{"formula": "MAX-phase Ta2GaC", "case": "biaxially strained by -1.2% in the (0001) plane", "xc": "PBEsol", "volume [Å³/atom]": 14}
{"formula": "Ga3PAs2", "sg": "I-4m2, No. 119", "xc": "r²SCAN+D3(BJ)-ATM", "volume [Å³/atom]": 22}